HSE06 run on calcite-type CdCO3 finished: calculated min. direct gap = 5.63 eV, calculated band gap including spin-orbit coupling = 4.75 eV
r2SCAN run on NaSr4SiS4 (P-421m) finished: crystal density = 3.25 g/cc, decomposition energy ΔEd (compound minus competing phases) = 30 meV/atom, E_coh = 4.42 eV atom⁻¹
r2SCAN+rVV10 run on Mn3Y2Te3O18 (No. 167) finished: shear modulus μ = 62 GPa, Young's modulus = 161 GPa
r2SCAN run on intermetallic Ti2RuOs (311) surface (No. 225) finished: workfunction = 3.63 eV
r2SCAN run on intermetallic CoNi2 (0001) surface (No. 166) finished: surface energy = 1.92 J m-2
r2SCAN run on thallium titanium fluoride (Tl2TiF6) (No. 164) finished: weighted surface energy of the Wulff shape = 0.16 J m-2, fractional area of the dominant set of symmetry-equivalent faces on the Wulff polyhedron = 47 %, ECS flatness = 1.07, crystal elongation from the Wulff construction = 1, Wulff shape sphericity Ψ = 0.91, formation energy ΔEf for a 5 nm crystallite = -2.978 eV atom⁻¹
r2SCAN run on intermetallic ZrVIr (302) surface (No. 38) finished: surface energy = 2.61 J m-2
HSE06 run on Ba2MoO5 (Pna21) finished: calculated min. direct gap = 4.20 eV
r2SCAN+rVV10 run on LaSr12Ba4AsS16 (No. 2), neutral V_S, S-rich finished: formation enthalpy = 5.30 eV
r2SCAN+rVV10 run on magnesium cadmium beryllium telluride (Mg2CdBe2Te5) (No. 9) finished: formation enthalpy = -0.67 eV atom⁻¹
PBEsol run on MgIn2Te4 (P-42m) finished: shear modulus μ = 14 GPa, Young's modulus = 35 GPa
HSE06 run on CaC2-III (C2/m) finished: calculated min. direct gap = 4.14 eV
RPBE run on hafnium palladium antimonide (Hf3PdSb7) (No. 62), (001) surface finished: ΔE_H (RPBE) = -0.33 eV, ΔE_N (RPBE) = -0.58 eV, RPBE adsorption energy of H relative to that of N = 0.25 eV
r2SCAN run on aluminum tantalum oxide (Al3TaO7) (No. 2) finished: formation enthalpy = -3.20 eV atom⁻¹
HSE06 run on rhombohedral GaLaO3 (No. 167) finished: formation enthalpy = -2.79 eV atom⁻¹
r2SCAN+rVV10 run on In4CdAs4Te (No. 164) finished: crystal density = 5.62 g/cc, E_coh = 2.95 eV atom⁻¹, electronic density of states at the Fermi level N(EF) = 0.216 per eV per atom
r2SCAN run on hafnium tin oxide (Hf3SnO8) (No. 3) finished: crystal density = 8.91 g/cc, decomposition energy ΔEd (compound minus competing phases) = 37 meV/atom, E_coh = 7.05 eV atom⁻¹
r2SCAN+rVV10 run on SbSCl (R3m) finished: calculated VBM–CBM gap = 1.43 eV
r2SCAN+D4 run on lutetium hafnium sulfide (Lu4HfS8) (No. 12) finished: magnetic moment = 0.00 μ_B/atom
r2SCAN+rVV10 run on ruthenium carbide (RuC) (No. 216) finished: formation enthalpy = 0.38 eV atom⁻¹
r2SCAN+U run on gallium iridium vanadium oxide (GaIrV2O8) (No. 58) finished: cell volume per atom = 11.9 Å³ per atom
r2SCAN run on calcium silver palladium fluoride (Ca7Ag24PdF48) (No. 8) (remark: the magnetic order is undecided) finished: magnetic moment = 0.10 μ_B/atom
r2SCAN+rVV10 run on intermetallic Ta3Pd6Hg2 (No. 59), along: 0 0 1 finished: peak tensile stress σ_max of the ideal crystal = 4.8 GPa, tensile strain at maximum stress = 9 %
r2SCAN+U run on Sn7TiPaCr8As7O48 (No. 5) finished: decomposition energy ΔEd (compound minus competing phases) = 44 meV/atom
r2SCAN, with faces that a learned potential relaxed and DFT didn't run on zirconium oxide (Zr2O3) (No. 115) finished: 5 nm particle formation energy from slabs optimized with a machine learning potential rather than DFT = -3.220 eV atom⁻¹
r2SCAN run on Sr3Ca3Sc2Ir2O12 (R32), (21-31) surface (remark: may be polar) finished: surface energy = 1.34 J m-2
HSE06 run on ordered Ga0.5Al0.5N (No. 33) finished: magnetic moment = 0.00 μ_B/atom
r2SCAN run on Li5AlSiSe2 (P-3m1) finished: K0 = 43 GPa
RPA, on RPBE's structures run on intermetallic NiCuIn3 (11-20) surface (No. 156), sites: 1 (remark: relaxed again to a volume 10% larger than its try's) finished: hydrogen adsorption energy in the random phase approximation = 0.02 eV, ΔE_ads of CO at the RPA level = -0.87 eV, RPA adsorption energy of H relative to that of CO = 0.89 eV
r2SCAN run on intermetallic Mg7Pt23Au4 (No. 65), face: (0 1 0) finished: γ_(010) for the most stable termination = 1.02 J m-2
HSE06 run on Ti3B20O6N20 (No. 1) finished: calculated VBM–CBM gap = 1.88 eV
PBE0 run on Sr16Hf7PoO32 (P-1), no spin finished: cell volume per atom = 15.5 Å³ per atom